With GGA-PBEsol, we obtain for cubic Pb$_2$LaNbO$_6$ (Fm$\bar{3}$m) (lattice parameters set to Ba$_2$LaNbO$_6$ values) a mean distance to the closest neighbouring atom of 2.235 Å and an average distance from the Pb site to its 12 nearest neighbors of 3.060 Å.

Calculations on hexagonal STO (P6$_3$/mmc) (uniaxial strain ε = -1% along [1$\bar{1}$00]) with r²SCAN yield a cell length a of 5.539 Å, a lattice parameter c of 13.77 Å, a density of 4.963 g/cm3, a mean distance to the closest neighbouring atom of 2.078 Å, a minimum first-shell distance around Sr of 2.639 Å and a longest Sr–neighbour distance in the first coordination sphere of 2.888 Å. Measurements on unstrained SrTiO3 (Pm-3m) find a density of 5.13 g/cm³ (synthetic).

With GGA-PBE, we obtain for monoclinic Pt$_3$NiGe$_2$Si$_2$ (Pm) (remark: doubtful: it includes the strain energy of another functional's geometry) an E$_{form}$ of -0.50 eV atom⁻¹.

With HSEsol, we obtain for trigonal Tl$_2$Ga$_2$SSe$_3$ (P3m1) (remark: doubtful: the step to a band edge, which was taken from another method's bands, may not hold here) a calculated lowest direct band-gap energy E$_{dir}$ of 0.648 eV.

With GW (G0W0@PBEsol), we obtain for Ge2Si (Imm2) (at 8 GPa) a calculated lowest direct band-gap energy E$_{dir}$ of 1.425 eV.

Calculations on tetragonal MoMnNi$_2$ (P4/mmm) with WC (remark: not the ground state; doubtful: it includes the strain energy of another functional's geometry) yield an E$_{form}$ of 0.04 eV atom⁻¹.

Calculations on trigonal YLu$_2$F$_9$ (P$\bar{3}$m1) (uniaxial strain ε = +1% along [11$\bar{2}$0]) with GGA-PBEsol yield a density of 6.021 g/cm3 and a mean strain normal to the load axis of -0.217 %.

Calculations on Sb (Pm-3m) with r²SCAN yield an electronic density of states near the Fermi level (within about 0.2 eV) of 0.453 states/eV per atom and an average v$_F$ of 16.40 10⁵ m/s.

Calculations on tetragonal Hf$_4$ZrC$_5$ (I4/mmm) (+1.5% (001) biaxial strain) with GGA-PBE yield an atomic volume of 13.0 Å3/atom.

With GGA-PBEsol, we obtain for tetragonal LuTaPtZn (P4mm) an E$_{form}$ of -0.40 eV atom⁻¹.

With GGA-PBEsol, we obtain for monoclinic YScTa$_2$O$_8$ (P2) (uniaxial strain ε = +1.5% along [100]) a calculated energy band gap of 3.91 eV.

Calculations on trigonal SnSi$_7$ (P3m1) with r²SCAN (remark: doubtful: the gap is so narrow that the bands may be crossed or inverted) yield a calculated energy band gap of 0.02 eV.